Q: What does DFT (PBEsol) give for a P substitutional on S in orthorhombic ordered PbS0.25Se0.5Te0.25 [Pmmm, #47] (sublattice concentration 1/4)?
A: The computed gap between filled and empty levels is 0.000 eV.

Task: estimate the DFT (PBEsol) result for a N substitutional on O (6-fold site) in double perovskite WNiSr2O6 [I4/m, #87] (sublattice concentration 1/18) (remark: doubtful).
Answer: computed gap between filled and empty levels 0.000 eV

Task: estimate the DFT-LDA result for a neutral Nb-on-Hf antisite in a sheet of HfNbS4 (under +1% of biaxial strain in its plane, 36-atom cell).
Answer: computed gap between filled and empty levels 0.000 eV

Q: What does HSE06 hybrid DFT give for In substituting for Ge (site 2 of 3) in SnGe3 [P-3m1] (1 in 24) (remark: doubtful: the step to a band edge, which was taken from another method's bands, may not hold here)?
A: The computed gap between filled and empty levels is 0.000 eV.

Task: estimate the revPBE result for a neutral Zr vacancy in ZrSiS [P4/nmm] (24-atom cell).
Answer: computed gap between filled and empty levels 0.000 eV

Task: estimate the revTPSS result for hexagonal ordered Sn0.5Ge0.5 [P6_3mc, #186].
Answer: computed gap between filled and empty levels 0.091 eV

Task: estimate the DFT (PBEsol) result for a Sb substitutional on Sn (site 2 of 4) in monoclinic ordered PbSn2S1.5Se1.5 [Pm, #6] (dopant: Sb, 12.5%).
Answer: computed gap between filled and empty levels 0.000 eV

Task: estimate the PBE+rVV10L result for a neutral lattice vacancy in Te-I (supercell of 27 atoms).
Answer: computed gap between filled and empty levels 0.000 eV

Q: What does DFT (PBEsol) give for an Ag substitutional on Cd (next to 3 Se and 1 Te) in rhombohedral ordered CdS0.25Se0.25Te0.5 [R3m, #160] (sublattice concentration 1/16)?
A: The computed gap between filled and empty levels is 0.000 eV and the computed widest gap near the Fermi level is 0.297 eV.

Q: What does DFT-LDA give for neutral antisite Cd on the Sr sublattice in orthorhombic CdSrNa2Sb2 [Pmc2_1, #26] (supercell of 24 atoms)?
A: The computed gap between filled and empty levels is 0.025 eV.

Task: estimate the rSCAN result for a neutral Sn vacancy in SnSi7 [P-43m] (32-atom cell).
Answer: computed gap between filled and empty levels 0.000 eV

Task: estimate the PBE+D3(BJ) result for Pb substituting for Ga in In3GaSe2S2 [P3m1] (under -3% of biaxial strain in the (0001) plane, 1 in 4).
Answer: computed gap between filled and empty levels 0.000 eV

Task: estimate the DFT (PBEsol) result for a Ge substitutional on P (site 4 of 4) in rhombohedral SnCu4P10 [R3m, #160] (dopant: Ge, 5%).
Answer: computed gap between filled and empty levels 0.000 eV and computed widest gap near the Fermi level 0.222 eV

Task: estimate the HSE06 hybrid DFT result for a B substitutional on C (site 3 of 5) in rhombohedral PbSi4C5 [R3m, #160] (sublattice concentration 1/15) (remark: doubtful: the moment doesn't fit the electron count, so bands are partly filled on this k-mesh).
Answer: computed gap between filled and empty levels 0.000 eV, net spin moment of the cell 0.556 μB and largest spin moment on one atom 0.104 μB

Q: What does revTPSS give for a Cl substitutional on Se (6-fold site) in a sheet of ordered Sb2Se1.5Te1.5 (sublattice concentration 1/6)?
A: The computed gap between filled and empty levels is 0.000 eV.

Q: What does DFT (PBEsol) give for neutral Cu at an interstitial site in zinc-blende InAs [F-43m, #216] (supercell of 32 atoms)?
A: The computed gap between filled and empty levels is 0.000 eV.

Q: What does MS2 give for As substituting for O (next to 3 Ga and 1 In) in InCuGa2O4 [P-6m2] (25% As)?
A: The computed gap between filled and empty levels is 0.000 eV.

Q: What does HSE06 hybrid DFT give for F substituting for O (site 3 of 8) in Hf2TiVO8 [Pm] (1 in 16)?
A: The computed gap between filled and empty levels is 1.550 eV, the net spin moment of the cell is 3 μB and the largest spin moment on one atom is 1.341 μB.

Q: What does HSE06@PBE give for neutral F at an interstitial site in triclinic ordered Hf0.25Zr0.75S2 [P1, #1] (supercell of 24 atoms)?
A: The computed gap between filled and empty levels is 0.791 eV, the net spin moment of the cell is 0.994 μB and the largest spin moment on one atom is 0.155 μB.

Task: estimate the r²SCAN+D3(BJ) result for a neutral Se-site vacancy (site 5 of 6) in monoclinic ordered W0.25Mo0.75S0.5Se1.5 [Cm, #8] (supercell of 24 atoms).
Answer: computed gap between filled and empty levels 0.171 eV

Q: What does HSE06 hybrid DFT give for a neutral Si vacancy in SnSi4C5 [I-4] (30-atom cell)?
A: The computed gap between filled and empty levels is 1.143 eV, the net spin moment of the cell is 2 μB and the largest spin moment on one atom is 0.399 μB.

Q: What does r2SCAN meta-GGA give for triclinic ordered In0.25Ga0.5Al0.25Sb [P1, #1]?
A: The computed gap between filled and empty levels is 0.192 eV.

Task: estimate the optB88-vdW result for a Bi substitutional on Pt (next to 3 S and 3 Se) in trigonal Pt3S4Se2 [P-3m1, #164] (dopant: Bi, 16.7%).
Answer: computed gap between filled and empty levels 0.000 eV

Task: estimate the r²SCAN+D3(BJ)-ATM result for a Sr substitutional on K in rhombohedral Pd2KO3 [R-3m, #166] (sublattice concentration 1/8) (remark: doubtful).
Answer: computed gap between filled and empty levels 0.089 eV

Task: estimate the PW91 result for orthorhombic Mo2WSi6 [C222, #21].
Answer: computed gap between filled and empty levels 0.000 eV

Task: estimate the DFT (PBEsol) result for a neutral Te-on-Pb antisite (next to 2 Se and 4 Te) in Pb2Sn4Se3Te3 [P2/m] (24-atom cell).
Answer: computed gap between filled and empty levels 0.000 eV

Task: estimate the DFT (PBEsol) result for a neutral Ge-on-Si antisite in Si2GeSn [P-4m2] (32-atom cell).
Answer: computed gap between filled and empty levels 0.071 eV

Task: estimate the PW91 result for F substituting for O in cubic Ag2O [Pn-3m] (1 in 8).
Answer: computed gap between filled and empty levels 0.000 eV

Task: estimate the DFT (PBE) result for neutral antisite Te on the Bi sublattice (next to 1 Se and 5 Te) in a sheet of ordered BiSbSe0.5Te2.5 (supercell of 20 atoms).
Answer: computed gap between filled and empty levels 0.000 eV

Task: estimate the DFT-LDA result for Se substituting for N (next to 6 Sc) in YSc2N3 [P4/mmm] (16.7% Se).
Answer: computed gap between filled and empty levels 0.000 eV

Q: What does HSE06 hybrid DFT give for a neutral Te-on-Cd antisite in wurtzite CdTe [P63mc] (36-atom cell)?
A: The computed gap between filled and empty levels is 1.339 eV.

Q: What does PBE+D3 give for a neutral P-site vacancy in tetragonal In3P2Sb [I-4m2, #119] (supercell of 30 atoms)?
A: The computed gap between filled and empty levels is 0.000 eV.